{"compound": "Ru3RhCo2Al6(100) surface", "space_group": "P2/m", "system": "6.2 Å thick film", "method": "GGA-PBEsol", "nearest-neighbor distance averaged over all atoms [Å]": 2.492, "height difference between the highest and lowest nuclei in the film [Å]": 4.268, "minimum nearest-neighbour distance [Å]": 2.448}